formula & space group & system & theory & result \\
\hline
Ir1 Li1 O6 Sr3 & R-3c, no. 167 & La$_{\mathrm{Sr}}$ defect, 1/12 substitution & DFT-r2SCAN & lattice parameter along the a axis 9.617 Å; unit-cell edge length c 11.15 Å; average distance from the dopant site to its 8 nearest neighbors 2.554 Å; relative change in mean atomic volume -0.038 % \\
Bi2 O9 Si3 & P6$_3$/m, no. 176 & Hg$_{\mathrm{Bi}}$ defect, 1/4 substitution & DSH & calculated largest spacing between adjacent energy levels near the Fermi level 3.163 eV; net spin magnetization integrated over the cell 1 μB; highest spin moment of any atom 0.187 μB \\